Computed values

- Pd2Te (Pnma): r2SCAN meta-GGA V/N 19.0 Å³/atom
- Co₃W (P6̄m2): r2SCAN meta-GGA crystallographic density D_x 12.21 g/cm^3, E_hull (compound itself excluded from the hull) 305 meV/atom, cohesive energy 5.23 eV atom⁻¹, D(E_F) 0.93 per eV per atom
- NbSnZr (I4/mmm): r2SCAN meta-GGA width of the hyperbolic energy window 0.00 eV, chroma 4, L* colour parameter 78.2, a* 2, b* component in CIE L*a*b* color space 4, minimum plasma frequency over polarization directions 3.38 eV
- Bi₃La₂Sn₃ (Pmmm): r²SCAN+rVV10, from the optical spectrum free-carrier plasma frequency ω_p 6.23 eV
- CaPaF6 (P321), temperature: 300: self-consistent phonons (a learned potential corrected by r²SCAN, on DFT's structure as the potential relaxed it when warm) lattice anharmonicity σ at 300 K (SCPH with an r²SCAN-corrected force field, zero-point effects omitted) 0.29
- BaCoO₅Y₂ (Immm): r²SCAN+U crystallographic density D_x 6.05 g/cm^3, E_hull (compound itself excluded from the hull) 12 meV/atom
- Ni₃Zn (I4/mmm): r2SCAN meta-GGA E_form -0.10 eV atom⁻¹
- Bi₃N₂Sr₉ (P3̄m1): r²SCAN+rVV10 shear modulus μ 25 GPa, Young's modulus 62 GPa